Calculated properties

Calculations on Ca3Al2Se6 (space group R3) with DFT (LDA) yield a hole eff. mass (directional harmonic avg.) of 2.002 m0.
With vdW-DF2, we obtain for Pb3Nb2O8 (space group R-3m) a hole eff. mass (directional harmonic avg.) of 1.012 m0.
With r²SCAN+D3(BJ), we obtain for SiGeTe2I2 (space group P-1) a hole eff. mass (directional harmonic avg.) of 0.361 m0, a maximum phonon frequency at Γ (simulation cell) of 408.5 1/cm and a mixing energy relative to SiTeI and GeTeI in the C2/m structure of -0.379 meV per atom.
Calculations on Cu2Ga2Te3S (space group C2) with HSE12s yield a hole eff. mass (directional harmonic avg.) of 0.297 m0, a GH of 28.64 GPa, a Hill-averaged Young's modulus of 73.32 GPa, a maximum phonon frequency at Γ (simulation cell) of 317.9 1/cm, a mixing energy relative to CuGaS2 and CuGaTe2 in the I-42d structure of 30.29 meV per atom and a νH of 0.280.
With DFT-HSE06, we obtain for CdPb4S2Se3 (space group Imm2) (remark: doubtful) a hole eff. mass (directional harmonic avg.) of 0.725 m0.
Calculations on SrCaNI (space group R-3m) with SCAN+rVV10 (remark: doubtful) yield a hole eff. mass (directional harmonic avg.) of 3.410 m0.
Calculations on HfSn3S4Se4 (space group P3m1) with HSE06+D3(BJ) (remark: doubtful) yield a hole eff. mass (directional harmonic avg.) of 0.718 m0.
Calculations on BaGaSb (space group P3m1) with DFT-r2SCAN (remark: doubtful: the gap is so narrow that the bands may be inverted) yield a hole eff. mass (directional harmonic avg.) of 0.311 m0.